Computed values

crystal & space group & case & functional & remark & work function Φ [eV] \\
\hline
PtFeMnTi & F$\bar{4}$3m & (110)-oriented surface, 8.5-Å-thick slab & optPBE-vdW & doubtful & 4.71 \\